Computed values

| Crystal | Case | Functional | Remark | Result |
|---|---|---|---|---|
| amorphous SiO₂ with 4.1 OH/nm² | band of the C-C stretch of CH3 bonded to C (mixed with the C-C stretch of CH2 bonded to C and Si; one mode per cell) at the reacting site before the step O-H* + O-Si(nPr)Cl2* → (O)2Si(nPr)Cl* + HCl (earlier: Si(nPr)Cl3 binds at O-H and loses Cl as HCl), 1.5 nm² per periodic cell | r2SCAN+rVV10 | such values missed their lab check in r2SCAN+rVV10; one small patch, and a learned potential made the glass | harmonic vibrational wavenumber ν̃ 1045 cm-1; harmonic wavenumber after deuteration (H → D) 863 cm-1 |
| NH₂/NH-terminated β-Si₃N₄(0001) (6.0 NH₂ nm⁻², 6.0 NH nm⁻²) | band of the antisymmetric Mo-F stretch of F bonded to Mo (mixed with the torsion of NH2 bonded to Si; one mode per cell) at the reacting site after the step N-MoF5* + NH3 → N-MoF4(NH2)* + HF (earlier: MoF6 binds at N-H and loses F as HF; one surface proton had also moved), 1.5 nm² per periodic cell | PBEsol | such values missed their lab check in r2SCAN+rVV10; the product may have lower forms; less sure, as it couples to atoms that were held | harmonic vibrational wavenumber ν̃ 462 cm-1 |